Simulation summary

When a zinc titanium nitride(01-11) slab [P3m1] is calculated with r²SCAN+rVV10 (remark: may be polar), the E_surf is 1.77 J m⁻².
We ran r2SCAN on the (001) surface of SrCaRu2Al2B [I4mm] and found that its E_surf is 0.39 J m⁻².